Computed values

Crystal	Symmetry	Case	Theory	Remark	Result
clean molybdenum (110) surface	-	inhibitor layer of bis(dimethylamino)dimethylsilane (bound by SiMe2(NMe2)2 → SiC6H17N2* + ½ H2), 1.54 nm² cell, 0.7 molecules per nm²	r2SCAN+rVV10	-	mean length of the Si-Mo bonds to the surface 2.96 Å; mean length of the C-Mo bonds to the surface 2.46 Å; mean length of the N-Mo bonds to the surface 2.37 Å; mean Bader charge of a molecule's largest adsorbed fragment -0.63 e; change in the cell's dipole moment from the uninhibited surface (positive if its positive end points outward) 1.11 e Å
β-ZrF4(-111)	-	reaction Zr(C2H5)* + F* + C2H6(g) → Zr(C2H5)2* + HF(g) at a top Zr atom (originally bonded to 6 F), 1.80 nm² cell	ωB97M-V//r2SCAN+rVV10	not checked against measurements	reaction energy of the ligand's uptake 3.02 eV
gas-phase dissociation HfMe3 → HfMe2 + CH3	-	-	ωB97M-V//ωB97X-D3(BJ)	not checked against measurements; the spin-orbit correction may lower a closed shell slightly too much	bond dissociation energy at 0 K 3.06 eV
β-Si3N4(0001) surface with OH and NH densities of 6.0 and 6.0 nm⁻², respectively	-	reaction O-H* + MoO2(acac)2 → O-MoO2(acac)* + Hacac (MoO2(acac)2 = bis(acetylacetonato)dioxomolybdenum), 1.50 nm² cell	ωB97M-V//r2SCAN+rVV10	not checked against measurements; the slab has a lower form	reaction energy (from the separated reactants to the adsorbed products) -1.10 eV; reaction energy (from the separated reactants to the separated products) -0.38 eV; desorption energy of the gaseous product 0.72 eV
YAl3N4	Cm, monoclinic	Ru on the Al site, an ordered alloy, on the 2a site with 4 N neighbours at a mean 1.95 Å	r2SCAN with HSE06 band edges	less sure for a partly filled d or f shell; the host's gap may be too narrow	transition level above valence band (+2/+1) 1.01 eV; transition level below conduction band (+2/+1) 2.70 eV; transition level above valence band (+1/0) 2.02 eV; transition level below conduction band (+1/0) 1.69 eV; transition level above valence band (0/-1) 2.69 eV; transition level below conduction band (0/-1) 1.02 eV
amorphous InGaZnO4 of low density (5.24 g/cm³)	-	Zn atom (neighbours O at 1.95, 1.96, 1.99 and 2.01 Å; nearest metal In at 2.89 Å; 2.93 Å from the defect) at interstitial H (charge +1; as a hydroxyl; nearest metals Ga at 2.4 Å, Zn at 2.5 Å, In at 2.9 Å, Zn at 2.9 Å and Zn at 3.0 Å)	HSE06 on r2SCAN geometries	such values missed their lab check; a learned potential made the glass; includes a lasting rearrangement of the glass	quadrupole coupling C_Q of ⁶⁷Zn 28.4 MHz; field-gradient asymmetry η 0.07
IrCuAl2	Cmme, orthorhombic	r2SCAN structure, axes a < c < b	PBEsol + Boltzmann transport with a constant mean free path	the same calculation in r2SCAN missed its lab check; a component's sign depends on the scattering that is assumed; so anisotropic that a polycrystal's value can lie far from the mean	ordinary weak-field Hall coefficient at 295 K (negative if electron-like) (field along a) 13.1 ×10⁻¹⁰ m³/C; ordinary weak-field Hall coefficient at 295 K (negative if electron-like) (field along b) 22.4 ×10⁻¹⁰ m³/C; ordinary weak-field Hall coefficient at 295 K (negative if electron-like) (field along c) -18.4 ×10⁻¹⁰ m³/C; ordinary weak-field Hall coefficient at 295 K (negative if electron-like) (averaged over directions) 5.69 ×10⁻¹⁰ m³/C
pristine C54 TiSi2(001)	-	O atom (bonded to H and C, and to Ti of the surface) of intact adsorbed EtOH, coverage 0.64 per nm²	RPBE ΔSCF on r2SCAN+rVV10 geometries	not checked against measurements; the thin slab distorts; the surface is metastable, as it has a lower form	core-level O 1s binding-energy shift (relative to O bonded to H and C in gaseous EtOH, after adding the adsorbate-free surface's work function) -1.03 eV
Al-substituted HfO2 in the tetragonal P42/nmc structure (6.25% of cation sites, filled layer by layer in adjacent planes normal to the polar phase's c axis) with charge-balancing vacancies on 1.56% of the O sublattice	-	stress-free, Hf30Al2O63 cell	r2SCAN+rVV10	this method missed its lab check; the tetragonal cell is distorted, and is tetragonal only on average	mean static permittivity (at fixed strain) 26.5; lowest principal static permittivity (at fixed strain) 19.0; middle principal static permittivity (at fixed strain) 29.8; highest principal static permittivity (at fixed strain) 30.8
Fe on Ga's site with added H near the interface of amorphous Al2O3 on amorphous InGaZnO4	-	2.3 Å into the amorphous InGaZnO4 from interface 1	HSE06	one site in one model	net spin moment (charge state +1) 5 μB; largest Hirshfeld spin of one atom, on Fe (charge state +1) 4.14 μB
Hf0.5Zr0.5O2:La (12.5 cat%) in the monoclinic P21/c phase with compensating V_O on 3.12% of sites	-	clamped to the polar phase's (001) plane at -2% biaxial strain, in its own lowest orientation, one quasi-random Hf14Zr14La4O62 cell	r2SCAN	not checked against measurements	shortest edge of the pseudocubic cell 5.023 Å; middle edge of the pseudocubic cell 5.202 Å; longest edge of the pseudocubic cell 5.457 Å
amorphous In-Ga-Zn oxide (In:Ga:Zn = 1:1:2)	-	Zn atom (bonded to 4 O at 1.93 to 2.03 Å), defect-free, quenched sample 1	r2SCAN	such values missed their lab check; a learned potential made the glass	quadrupole coupling C_Q of ⁶⁷Zn 13.7 MHz; field-gradient asymmetry η 0.59
Ge(100)-p(2×2) + 7.8 Br/nm², adsorbed on the bare buckled-dimer surface	-	reaction Br(g) → Br(surface), 1.28 nm² cell	rev-vdW-DF2//r2SCAN+rVV10	r2SCAN+rVV10 missed its lab check on metals; a rebuilt layer, which a real surface needn't reach	mean reaction energy (from zero up to this coverage) -2.72 eV
a bilayer of α-In2Se3 (fourfold side down) in AbBcA AcCbA stacking	-	sites lettered from the bottom, anions in capitals	rev-vdW-DF2	not checked against measurements; rough, as the gap is nearly or fully closed; a layer's own planes slip at some shifts, so it may keep its form only by symmetry; sensitive to the choice of valence shells	energy relative to AbBcA BaAcB stacking 100.91 meV per unit cell; interlayer spacing between the facing atomic planes 3.785 Å
gas-phase dissociative ionization e⁻ + PtCp(OH) → PtCp + OH⁺ + 2 e⁻	-	-	PBE0-D3(BJ)//ωB97X-D3(BJ)	not checked against measurements	thermochemical threshold energy at 0 K 16.64 eV
clean ruthenium (0001) surface	-	reaction [C6H6N]* + Ru(PhEt)(Et-chd) → [C6H6N]Ru(PhEt)* + Et-chd (Ru(PhEt)(Et-chd) = (1-ethyl-1,4-cyclohexadiene)(ethylbenzene)ruthenium) at a full inhibitor layer of aniline (bound by aniline → C6H6N* + ½ H2; 1.9 per nm²), 1.57 nm² cell, gas at 10 Pa	transition-state theory on optB88-vdW//r2SCAN+rVV10	not checked against measurements; from a constrained structure, not a true saddle; the true top may be higher; with estimated vibrations	Arrhenius activation energy of the reaction from the adsorbed state (250 °C) 1.44 eV; log10 of the rate constant of the reaction from the adsorbed state in s⁻¹ (250 °C) 1.2; log10 of the reaction probability per collision (250 °C) -6.9
gas-phase reaction Sb(NHtBu)3 → Sb(NH2)(NHtBu)2 + Me2C=CH2	-	-	CCSD(T)//PBE0-D3(BJ)	not checked against measurements	reaction enthalpy at 298 K 62.5 kJ/mol
reaction of MoCl5 with H2O2 to form Mo(OOH)Cl4 and HCl in the gas phase	-	-	CCSD(T)//ωB97X-D3(BJ)	the same calculation in ωB97M-V missed its lab check on activation energies; its basis overbinds saddles with such heavy atoms, so the barrier is probably too low	activation enthalpy at 298 K (from separated reactants, doublet path) 20.6 kJ/mol
a free-standing (101) film of 8 cation layers cut from polar orthorhombic (Pca21) ZrO2	-	polar axis c, with 3 × (O added as a peroxide) on each face per 37 Å² cell	r2SCAN+rVV10	not checked against measurements	spacing between cation layers 1 and 2 (counted from the polarization's positive face) 1.683 Å; spacing between cation layers 2 and 3 (counted from the polarization's positive face) 2.059 Å; spacing between cation layers 3 and 4 (counted from the polarization's positive face) 1.904 Å; spacing between cation layers 4 and 5 (counted from the polarization's positive face) 1.798 Å; spacing between cation layers 5 and 6 (counted from the polarization's positive face) 1.932 Å; spacing between cation layers 6 and 7 (counted from the polarization's positive face) 1.818 Å
wurtzite BeO	P63mc	Hf on Be's site, charge +2, no free-carrier scattering, 1e20 defects/cm³, averaged over directions	PBEsol (partly with r2SCAN force constants) + T-matrix and Boltzmann transport	the same calculation in r2SCAN missed its lab check on dopants that give free carriers; rough, as a distortion around the defect is nearly unstable	lattice thermal conductivity at 300 K (with only the defect's mass change) 182 W/(m K)
two-atom system of uncharged Cr and In in free space	-	lowest electronic state found, spin-unrestricted	scalar-relativistic r2SCAN	spin-contaminated, so the true ground state's may differ	net number of unpaired spins (0.25 Å apart) 1; net number of unpaired spins (1.3 Å apart) 3; net number of unpaired spins (1.4 Å apart) 3; net number of unpaired spins (1.5 Å apart) 3; net number of unpaired spins (1.6 Å apart) 5; net number of unpaired spins (1.8 Å apart) 5
gas-phase reaction e + HC3N → NCCC + H⁺ + 2e	-	parent molecule: cyanoacetylene	PBE0-D3(BJ)//ωB97X-D3(BJ)	-	thermochemical threshold energy at 0 K 19.36 eV
Re_W in free-standing monolayer 2H-WTe2	-	-	HSE06	a hybrid suits the metal reservoir poorly; not checked against measurements	formation energy when neutral (from hcp Re and bcc W) 0.83 eV
Ir(111) with a quarter monolayer of O adsorbed at fcc hollows in a (2×2) pattern	-	C atom (in C2H3O; bonded to 3 H and C) of reacted acetic acid (split into C2H3O (on Ir and O) and OH (on Ir)), coverage 0.98 per nm²	r2SCAN ΔSCF on r2SCAN+rVV10 geometries	not checked against measurements; other products may be lower	core-level C 1s binding-energy shift (relative to C bonded to 3 H and C in gaseous AcOH, after adding the adsorbate-free surface's work function) -1.26 eV; initial-state part of the C 1s shift (relative to C bonded to 3 H and C in gaseous AcOH, after adding the adsorbate-free surface's work function) 0.64 eV; final-state (screening) part of the C 1s shift (relative to C bonded to 3 H and C in gaseous AcOH, after adding the adsorbate-free surface's work function) -1.90 eV
an extra In atom in hydrogenated amorphous silicon, with 10% H	-	charge +2, Fermi level at mid-gap, mean over cells' lowest sites	r2SCAN	not checked against measurements; a learned potential made the glass; charge or spin leaves the guest in some cells; the glass settled further in some cells	solution energy (against bulk In) 1.07 eV; solution energy (against a free In atom) -1.33 eV
hydroxylated MgO(111), with 13.1 bridging OH per nm²	-	etch step *Mg + *OH + HBr(g) → *Mg-Br + H2O(g) (HBr turning OH into H2O), 0.91 nm² cell	r2SCAN+rVV10	not checked against measurements	reaction energy (from the separated reactants to the separated products) -0.38 eV
adsorbate-free Cu(111)	-	As atom (bonded to 3 Cu of the surface) of reacted AsCl3 (split into As (on Cu) and 3 × Cl (on Cu)), coverage 1.14 per nm²	r2SCAN+rVV10	other products may be lower	shortest bond length As-Cu (to the surface) 2.30 Å; longest bond length As-Cu (to the surface) 2.35 Å; height above the adsorbate-free surface's top heavy atom 1.7 Å
C2H5 adlayer on Al-terminated Al3Ti(110)	-	1.4 nm² cell	r2SCAN+rVV10//rev-vdW-DF2	not checked against measurements	mean formation energy per adsorbate (0.7 per nm², against CH4(g) and H2(g)) 1.36 eV; mean formation energy per adsorbate (2.9 per nm², against CH4(g) and H2(g)) 1.29 eV; mean formation energy per adsorbate (4.3 per nm², against CH4(g) and H2(g)) 1.27 eV; mean formation energy per adsorbate (5.0 per nm², against CH4(g) and H2(g)) 1.31 eV; mean formation energy per adsorbate (5.7 per nm², against CH4(g) and H2(g)) 1.36 eV; mean formation energy per adsorbate (6.4 per nm², against CH4(g) and H2(g)) 1.41 eV
substitutional B at the Al site 4.2 Å below the Al/Ru-terminated RuAl(110) surface	-	-	RPBE on rescaled rev-vdW-DF2 geometries	the same calculation in rev-vdW-DF2 missed its lab check on pure metals	substitution energy (B taken from gaseous BH3 minus 3/2 H2, Al returned to solid Al) 1.20 eV
amorphous Zr2Al2O7	-	reaction Zr-O + H2O → Zr-OH + H-O of one molecule with one Zr-O bond, at one 2.23 Å bond picked for a low transition state, with the attacked Zr bonded to 7 O, and the leaving O to 3 Zr at angles of 87° and 146° to the bond, in the product	r2SCAN+rVV10	a learned potential made the glass; other bonds change too; the molecule falls apart with no barrier	distance from the attacked Zr to the leaving O 2.95 Å; distance from the attacked Zr to the molecule's O 2.31 Å; distance from the molecule's O to the transferred H 2.38 Å; distance from the leaving O to the transferred H 0.99 Å
α-cristobalite SiO2(101) with 2.4 OSiMe3 and 2.4 OH per nm²	-	O atom (in a molecule with no bond to the surface; bonded to H and C; donating an H bond to O) of intact adsorbed HCOOH, coverage 0.61 per nm²	r2SCAN+rVV10	one of several forms of this termination; at best metastable, as a reacted form is lower	bond length O-H 1.00 Å; bond length O-C 1.31 Å; hydrogen-bond length from H to its acceptor (donated to O) 1.67 Å; height above the adsorbate-free surface's top heavy atom -0.9 Å
P21/c HfO2 with 6.25% of the cations replaced by La and 6.25% by Ta	-	clamped to the polar phase's (001) plane at 0% biaxial strain, in its own lowest orientation, one quasi-random Hf28La2Ta2O64 cell	r2SCAN+rVV10	-	mean Born effective charge of La 4.32 e; mean Born effective charge of Hf 5.16 e; mean Born effective charge of Ta 6.22 e; mean Born effective charge of O -2.59 e